DFT results

Task: estimate the PBEsol result for the (001) surface of TiMo (Pmmn) (8.9 Å film).
Answer: near-Fermi-level density of states (DOS, window half-width ≈ 0.2 eV) 1.584 states/eV per atom

Task: estimate the LDA result for a two-dimensional (2D) nanosheet of monoclinic WNbS2Te2 (No. 8) (layer count 1).
Answer: near-Fermi-level density of states (DOS, window half-width ≈ 0.2 eV) 0.631 states/eV per atom

Q: What does r2SCAN give for a (010)-oriented film of ZnMg2Si (slab thickness of about 8 Å, indexed in the ordered cell, Mg atoms nearest the surface replaced with Al)?
A: The near-Fermi-level density of states (DOS, window half-width ≈ 0.2 eV) is 0.374 states/eV per atom.

Q: What does HISS give for tetragonal Zn4Ni2Y(101) surface (No. 139) (11.7 Å thick film)?
A: The near-Fermi-level density of states (DOS, window half-width ≈ 0.2 eV) is 0.426 states/eV per atom.

Q: What does r2SCAN give for tetragonal ZnCuIr2(110) surface (No. 99) (7.7 Å thick film)?
A: The near-Fermi-level density of states (DOS, window half-width ≈ 0.2 eV) is 0.657 states/eV per atom.

Task: estimate the LDA result for monoclinic Ga2PtY2(010) surface (No. 12) (8.5 Å thick film) (remark: doubtful: the cells may differ in a second way, such as a distortion that only some of them made, so their differences needn't come from the stated change).
Answer: near-Fermi-level density of states (DOS, window half-width ≈ 0.2 eV) 0.651 states/eV per atom

Task: estimate the r²SCAN+SOC result for tetragonal Sn3CdTe4(110) surface (No. 123) (15.5 Å thick film) (remark: doubtful: the k-mesh, or the interpolation on it, may be too coarse).
Answer: near-Fermi-level density of states (DOS, window half-width ≈ 0.2 eV) 0.146 states/eV per atom

Task: estimate the PBEsol result for CoCu8 (I4/mmm).
Answer: near-Fermi-level density of states (DOS, window half-width ≈ 0.2 eV) 0.712 states/eV per atom, DOS spin polarization near E_F -55.00 %, Hill shear modulus 61.33 GPa, polycrystalline Young's modulus (Hill) 164.5 GPa, elastic stiffness c11 280.7 GPa and elastic stiffness c12 84.65 GPa

Task: estimate the LDA result for tetragonal AlCo2U2 (No. 127).
Answer: near-Fermi-level density of states (DOS, window half-width ≈ 0.2 eV) 1.676 states/eV per atom

Q: What does r2SCAN give for hexagonal In3Pd2Ca3Ge(10-10) surface (No. 189) (6.6 Å thick film) (remark: doubtful)?
A: The near-Fermi-level density of states (DOS, window half-width ≈ 0.2 eV) is 0.489 states/eV per atom.

Task: estimate the PBEsol result for the (001) surface of FeRh2Al8 (Immm) (10.7 Å film) (remark: not the ground state; doubtful).
Answer: near-Fermi-level density of states (DOS, window half-width ≈ 0.2 eV) 0.295 states/eV per atom

Task: estimate the vdW-DF2 result for trigonal SbSe2 (No. 164) (remark: doubtful: it relaxed to a cell whose proportions differ from the given one's by over 8%).
Answer: near-Fermi-level density of states (DOS, window half-width ≈ 0.2 eV) 0.831 states/eV per atom and Fermi-surface average of v_F 3.999 10⁵ m/s

Task: estimate the r²SCAN+SOC result for monoclinic Mo4V(001) surface (No. 12) (10.7 Å thick film).
Answer: near-Fermi-level density of states (DOS, window half-width ≈ 0.2 eV) 0.718 states/eV per atom

Q: What does GAM give for tetragonal Ni4TaP2(001) surface (No. 136) (8.7 Å thick film)?
A: The near-Fermi-level density of states (DOS, window half-width ≈ 0.2 eV) is 0.717 states/eV per atom.

Task: estimate the HSE06 result for tetragonal PdMg2 (No. 140) (remark: doubtful).
Answer: near-Fermi-level density of states (DOS, window half-width ≈ 0.2 eV) 0.218 states/eV per atom

Task: estimate the r²SCAN+rVV10 result for tetragonal Co4RuZr5(110) surface (No. 123) (4.5 Å thick film).
Answer: near-Fermi-level density of states (DOS, window half-width ≈ 0.2 eV) 0.855 states/eV per atom and maximum site-projected spin moment 1.058 μB

Q: What does HSE03 give for tetragonal Ga5Sc4Ca(110) surface (No. 123) (9.5 Å thick film)?
A: The near-Fermi-level density of states (DOS, window half-width ≈ 0.2 eV) is 0.442 states/eV per atom.

Q: What does PBEsol give for rhombohedral Ga2Y2Se(11-20) surface (No. 166) (8.2 Å thick film)?
A: The near-Fermi-level density of states (DOS, window half-width ≈ 0.2 eV) is 0.528 states/eV per atom.

Task: estimate the BLYP result for tetragonal ZnAuTi4(110) surface (No. 123) (4.2 Å thick film).
Answer: near-Fermi-level density of states (DOS, window half-width ≈ 0.2 eV) 1.566 states/eV per atom

Task: estimate the rVV10 result for tetragonal Al2AuZr2 (No. 127).
Answer: near-Fermi-level density of states (DOS, window half-width ≈ 0.2 eV) 0.373 states/eV per atom

Task: estimate the r2SCAN result for a (010)-oriented film of AlIn2NiIr2Ti3 (slab thickness of about 13 Å, surface indexed in the ordered cell) (remark: doubtful: the average over energy may be far from the value at the Fermi level itself, and can even change the other way).
Answer: near-Fermi-level density of states (DOS, window half-width ≈ 0.2 eV) 0.678 states/eV per atom

Q: What does HSE06 give for rhombohedral Pd3Ge4 (No. 166)?
A: The near-Fermi-level density of states (DOS, window half-width ≈ 0.2 eV) is 0.316 states/eV per atom.

Task: estimate the PBEsol result for the (10-10) surface of TiPdAl (P63/mmc) (15.4 Å film).
Answer: near-Fermi-level density of states (DOS, window half-width ≈ 0.2 eV) 0.875 states/eV per atom

Q: What does HSE06 give for tetragonal Au8Rh(110) surface (No. 139) (12.1 Å thick film)?
A: The near-Fermi-level density of states (DOS, window half-width ≈ 0.2 eV) is 0.309 states/eV per atom.